Simulation summary

a collision-limit estimate on ωB97M(2)//PBE0-D3(BJ) run on gas-phase reaction Ir(CO)3 → Ir(CO)2 + CO (remark: not checked against measurements; spin-orbit coupling is treated only roughly) finished: log10(k∞,max/s⁻¹) at 200 °C = 1.3, log10(k∞,max/s⁻¹) at 300 °C = 4.0, log10(k∞,max/s⁻¹) at 400 °C = 5.8
HSE06 run on O vacancy near the interface of La-doped HfO2/SiO2 on Si(001), 0.2 Å into the amorphous HfO2 from interface 2, the first interface of SiO2 with HfO2, total charge 0, reaction: the O vacancy + H2 → 2 H on its cations (remark: one path at one site in one model; the bonds that change differ from those named; not checked against measurements) finished: energy barrier from the initial state to the transition state = 0.29 eV, ETS − EFS = 0.66 eV, EFS − EIS = -0.37 eV
rev-vdW-DF2//r2SCAN+rVV10 run on bare Ru(0001), reaction Ru(chd)(CO)3 → Ru(chd)(CO)3* (between the inhibitors; Ru(chd)(CO)3 = tricarbonyl(1,3-cyclohexadiene)ruthenium) at a full inhibitor layer of 3-hexyne (bound by hexyne → C6H9* + ½ H2; 3.2 per nm²), less one molecule per cell,, 1.57 nm² cell (remark: not checked against measurements; the inhibitors move aside, over an unknown barrier; the top may be a constrained point on the way into the layer) finished: apparent activation energy relative to the separated reactants = 0.23 eV, activation barrier from the adsorbed state = 0.72 eV
PBE0-D3(BJ)//ωB97X-D3(BJ) run on the gas-phase dissociative electron attachment e⁻ + Si2H5Cl → Si2H5 + Cl⁻, parent molecule: chlorodisilane (remark: not checked against measurements) finished: thermodynamic threshold energy at 0 K = 0.91 eV
PBE0-D3(BJ)//ωB97X-D3(BJ) run on the gas-phase dissociative ionization e⁻ + SbH2(NHMe) → SbH(NHMe)⁺ + H + 2 e⁻ (remark: not checked against measurements) finished: thermodynamic threshold energy at 0 K = 9.57 eV
RPBE run on titanium in P63/mmc, No. 194, under uniaxial tension along [10-10], all other stress components relaxed (remark: in r2SCAN the structure is unstable, or nearly so, even before it's strained; sensitive to the electronic smearing) finished: true tensile stress σ at ε = 1% = 1.18 GPa, true tensile stress σ at ε = 2.5% = 2.86 GPa, true tensile stress σ at ε = 5% = 5.31 GPa, true tensile stress σ at ε = 7.5% = 7.29 GPa, true tensile stress σ at ε = 10% = 8.47 GPa, true tensile stress σ at ε = 12.5% = 9.31 GPa
r2SCAN on HSE06 geometries run on cubic indium oxide, substitutional yttrium impurity at the indium site, charge +1, spin 1/2, on the In site with 6 O at a mean 2.19 Å, about C2 symmetry, nucleus: Y with 6 O at 2.19 to 2.30 Å, part of the defect, 3.69 Å from the atom with the most spin finished: net spin within the atom's Voronoi cell = 0.000 electrons
rev-vdW-DF2 with HSE06 band edges run on InAl7N8 in Cm, Ca on Al's site, an ordered alloy, on the 2a site with 4 N neighbours at a mean 1.91 Å, with the pure elements as reservoirs (remark: not converged with the cell's size; not checked against measurements) finished: formation energy (EF = Eg/2) = 2.66 eV, most stable charge state with the Fermi level at midgap = -1 e
LAK on r2SCAN geometries run on amorphous Ga-Zn mixed oxide with a molar Ga-to-Zn ratio of 1:1, O atom (neighbours Ga at 1.90 Å (which has 4 O), Ga at 1.92 Å (4 O), Ga at 2.12 Å (4 O), Zn at 2.38 Å (5 O); 1.84 Å from the defect) at an O vacancy (charge +1; the missing O was bonded to 1 Ga and 2 Zn; nearest metals Ga at 1.6 Å, Zn at 1.6 Å, Zn at 2.5 Å, Ga at 3.3 Å and Ga at 3.3 Å) (remark: not checked against measurements; a learned potential made the glass; this form is never the stable one in HSE06) finished: ¹⁷O isotropic hyperfine coupling constant = -102 MHz, smallest-magnitude principal component of the oxygen-17 hyperfine interaction = -87.0 MHz, intermediate-magnitude ¹⁷O A-tensor principal component = -88.0 MHz, ¹⁷O hyperfine principal value (largest in magnitude) = -131 MHz
PBEsol on HSE06 geometries run on 4H-SiC in P63mc, Y on Si's site, 4H polytype, charge 0, spin 1/2, on the quasi-cubic site of Si, about Cs symmetry, nucleus: C with 4 Si at 1.86 to 1.89 Å, 2.91 Å from the atom with the most spin, mean of 2 alike finished: isotropic ¹³C hyperfine coupling constant = 2.65 MHz, dipolar ¹³C hyperfine coupling constant T (A∥ = a_iso + 2T) = 1.82 MHz, net spin within the atom's Voronoi cell = 0.014 electrons
HSE06 on r2SCAN+rVV10 geometries run on slab model of the cubic HfO2 (111) surface (Fm-3m, free-standing, 3 cation layers), adsorbates: none, symmetry: constrained (remark: this method missed its lab check; keeps its phase only while its symmetry is held; the k-mesh can miss a band edge) finished: bulk-referenced ionization potential (average of the two surfaces) = 7.80 eV
r2SCAN+rVV10 run on isolated Ir adatom on the bare TiC(100) surface finished: nearest C neighbor distance in the transition-state geometry of the most favorable hop = 1.89 Å, saddle-point height over the outermost atom of the clean surface, lowest-energy hopping path = 1.66 Å, Bader charge in the transition state (TS) of the easiest hop = -0.34 e, absolute Hirshfeld spin moment of the adatom at the saddle point of the easiest hop = 0.00 μ_B
rev-vdW-DF2 run on Al/Sc-terminated Al3Sc(111) with adsorbed CHC finished: net QTAIM charge on the adsorbate = -2.93 e, work function change upon adsorption at one adsorbate per 1.16 nm² = -0.18 eV, highest harmonic wavenumber of the adsorbate = 2900 cm^-1
PBEsol on HSE06 geometries run on zircon-type hafnium silicate, substitutional phosphorus impurity at the silicon site, charge 0, spin 1/2, about C2 symmetry, nucleus: O with 1 Si at 1.63 Å and 2 Hf at 2.12 to 2.26 Å, 3.31 Å from the atom with the most spin, mean of 2 alike (remark: this charge is never the stable one) finished: ¹⁷O isotropic hyperfine coupling constant = -7.67 MHz, ¹⁷O anisotropic hfi parameter (A∥ − a)/2 = -0.79 MHz, ¹⁷O quadrupole coupling constant = -2.42 MHz, net spin within the atom's Voronoi cell = 0.015 electrons
harmonic transition-state theory on r2SCAN+rVV10//rev-vdW-DF2 run on Ta(NH)F3* → TaF3* + NH* on the N-terminated ε-TaN(10-11) surface (remark: the same calculation in rev-vdW-DF2 missed its lab check on barriers; the saddle has no imaginary mode on a rigid slab) finished: log10(k1/s⁻¹), forward step, T = 200 °C = 5.8, log10(k1/s⁻¹), forward step, T = 300 °C = 7.0, log10(k1/s⁻¹), forward step, T = 400 °C = 7.9, log₁₀(k_−1/s⁻¹), reverse step, per site with θ = 1 for each reacting adsorbate, T = 300 °C = 7.8
RPBE + Boltzmann transport with electron-phonon scattering run on B2 ScAu (remark: the same calculation in r2SCAN missed its lab check on Hall coefficients for a constant mean free path; the lattice has imaginary phonons at 295 K in one or more functionals) finished: ordinary Hall coefficient R0 in the weak-field limit at 295 K (negative for electron-like carriers) = 0.761 ×10⁻¹⁰ m³/C, Hall mobility limited by electron-phonon scattering at T = 295 K = 2.2 cm² V⁻¹ s⁻¹
r2SCAN run on amorphous In-Ga-Zn oxide (In:Ga:Zn = 2:2:1), In atom (bonded to 5 O at 2.08 to 2.33 Å), defect-free, quenched sample 4 (remark: such values missed their lab check, which had only other elements; a learned potential made the glass; the sign means little, as η is near 1) finished: ¹¹⁵In quadrupolar coupling constant C_Q = -195 MHz, quadrupolar asymmetry parameter ηQ = 0.90
PBEsol on HSE06 geometries run on ordered Hf0.5Zr0.5O2 in Pc, No. 7, pair made of an oxygen vacancy defect and an oxygen vacancy defect, polar orthorhombic phase, Hf and Zr in alternate (001) planes, charge +1, spin 1/2, on the O site with 1 Hf and 2 Zr at a mean 2.11 Å and the O site with 2 Hf and 2 Zr at a mean 2.19 Å, about C1 symmetry, nucleus: Hf with 6 O at 2.03 to 2.24 Å, 3.91 Å from the atom with the most spin finished: net spin within the atom's Voronoi cell = 0.172 electrons
r2SCAN run on single-layer α-In2Se3, at +1% biaxial strain, in a form with sixfold metals and the middle anion moved along a lattice vector, on the polar form's lattice (remark: not checked against measurements) finished: energy relative to the polar form = 79.74 meV per 5-atom cell
TASK on r2SCAN geometries run on Sn-doped Si3Ge (P-4m2, 0.694% of Si sites substituted, 2.5×10²⁰ cm⁻³), ordered alloy, periodic array of neutral dopants, site beside 2 Si and 2 Ge, at the undoped r2SCAN lattice, site symmetry mm2, no spin-orbit coupling (remark: not checked against measurements) finished: calculated band gap of the pristine host = 0.756 eV
PBEsol run on otherwise H-covered Si(110), band of the Si-H stretch of SiH bonded to three Si (2 modes per cell) at the reacting site before the step SiH3* → SiH* + H2(g) (at two bonded surface atoms (Ge-SiH3 and Ge-H)), 1.3 nm² cell (remark: not checked against measurements; rough, from few k-points) finished: per-cell infrared absorption intensity summed over x and y in the surface plane = 170 km/mol
ωB97X-D3(BJ) run on protonolysis reaction WOCl4(g) + N2H4(g) → WO(NH2NH)Cl3(g) + HCl(g) finished: reaction entropy ΔSr (298 K, 1 bar) = -22.1 J/(mol K), ΔZPE of reaction = -8.3 kJ/mol
PBE0-D3(BJ)//ωB97X-D3(BJ) run on the gas-phase ion-pair formation e⁻ + CH2(SiH3)2 → SiH3CHSiH3⁺ (rearranged) + H⁻ + e⁻, parent molecule: 1,3-disilapropane (remark: not checked against measurements) finished: thermodynamic threshold energy at 0 K = 9.74 eV
PBEsol + Boltzmann transport with a constant mean free path run on germanium triphosphide in R-3m, No. 166, r2SCAN-relaxed structure (remark: the same calculation in r2SCAN missed its lab check) finished: Hall carrier concentration nH at 295 K (from the magnitude of the mean RH) = 2.83 ×10²² cm⁻³, μH(295 K) per nm of mean free path = 1.04 cm² V⁻¹ s⁻¹
ωB97X-D3(BJ) run on gaseous BMe2Br⁺, doublet, cation of: bromodimethylborane finished: highest Hirshfeld spin population among the methyl ligands = 0.29, unpaired spin population on bromine from Hirshfeld analysis = 0.61
HSE06 run on A-type lanthanum oxide, oxygen vacancy defect, charge -1, spin 1/2, on the O site with 6 La at a mean 2.73 Å, about C3v symmetry, nucleus: La with 6 O at 2.34 to 2.73 Å, 6.13 Å from the atom with the most spin, mean of 3 alike (remark: this charge is never the stable one; the defect's images may have set the spin's place) finished: net spin within the atom's Voronoi cell = -0.004 electrons
B2GP-PLYP-D3(BJ)//ωB97X-D3(BJ) run on gaseous MoHF2, name: difluorohydridomolybdenum (remark: the doublet is spin-contaminated, so the true gap may differ much) finished: electronic energy difference E(doublet) − E(quartet) = 0.51 eV
transition-state theory on r2SCAN+rVV10 run on amorphous Ta2O5 with 4.7 OH/nm², reaction O-H* + Mo(NMe2)4 → O-Mo(NMe2)3* + HNMe2 (with further changes of bonds; Mo(NMe2)4 = tetrakis(dimethylamido)molybdenum), 1.27 nm² slab cell, gas phase at 10 Pa (remark: this method missed its lab check on sticking probabilities; a spin crossing wasn't calculated; one patch of a glass that a learned potential made; other bonds change too; the path was followed in a higher electronic state; the slab has a lower form; with estimated vibrations) finished: log10 of the rate constant of the reverse reaction in s⁻¹ at 250 °C = -13.7
r2SCAN run on monoclinic gallium oxide, pair made of an oxygen interstitial and an interstitial hydrogen atom, charge +1, on the O site with 3 Ga at 1.84 to 1.94 Å, atom: O with 1 H at 1.02 Å, 3 Ga at 1.95 to 2.11 Å and 1 O at 2.39 Å, 1.0 Å from the defect finished: net Bader charge on O in the ground state = -1.33 e, O Bader charge variation ΔQ with respect to the perfect lattice = -0.03 e
r2SCAN run on Ti substitution for Mo at the (112)[1-10] symmetric tilt GB in C11b-type MoSi2, energetically preferred site, 0.82 nm² of boundary area per solute atom finished: distance from the Ti solute to the nearest Si atom = 2.57 Å, distance from the Ti solute to the nearest Mo atom = 3.39 Å, net Bader charge of the Ti solute = 1.31 e, on-site moment of the Ti solute by Hirshfeld population analysis = 0.00 μ_B, Voronoi volume of the Ti solute = 15.6 Å3
rev-vdW-DF2 run on the reaction Co(acac)* → Co(CH3C(O)CHC(CH2)O)* + H* on Al/Co-terminated CoAl(110), acac: acetylacetonate (remark: the program warned about an electronic state) finished: C-H bond length in the transition state (breaking bond) = 1.47 Å, abs(ν_imag) at the TS, rigid slab = 952 cm^-1, net Bader charge of the adsorbate at the transition state = -0.78 e, ZPE correction to the forward barrier = -0.12 eV
rev-vdW-DF2//r2SCAN+rVV10 run on InP(110) + 12.2 Cl/nm² (adsorbed on the bare surface), removal of one surface atom as PCl3(g), A = 1.47 nm² per surface cell (remark: not checked against measurements; a rebuilt layer, which a real surface needn't reach; an upper bound) finished: ΔE_rem (minimum over sites found, any ligands supplied by the surface) = 1.59 eV